First-principles data

model SiOCH: methylated a-SiO$_2$, 2.8 Si-CH$_3$ nm⁻², 1.4 OH nm⁻², reaction [C4H9O3P]H* + Ru(EtCp)2 → [C4H9O3P]Ru(EtCp)* + EtCpH (Ru(EtCp)2 = bis(ethylcyclopentadienyl)ruthenium) at a full inhibitor layer of butylphosphonic acid (bound by BuPO3H2 + OH* → PC4H10O3* + H2O; 0.7 per nm²), 10 Pa gas pressure, 1.45 nm² cell by transition-state theory on ωB97M-V//r2SCAN+rVV10 (remark: not checked against measurements; one patch of a glass that a learned potential made; the slab may have a lower form; with estimated vibrations) => activation energy for reaction out of the adsorbed state from the Arrhenius equation at 250 °C 2.37 eV, log10 of the forward rate constant from the adsorbed state (s⁻¹) at 250 °C -9.7, log10 of the rate constant of the reverse reaction in s⁻¹ at 250 °C 4.0, −k$_B$ d ln k$_{des}$/d(1/T) of the gaseous product at 250 °C 1.02 eV, log10 of the desorption rate constant of the gaseous product in s⁻¹ at 250 °C 9.4, decadic logarithm of the reaction probability per incident molecule at 250 °C -19.7